Computed values

According to DFT (r2SCAN), Zr3CS3 (P21/m) has a closest Zr–C contact distance of 2.30 Å and a closest Zr–S contact distance of 2.52 Å.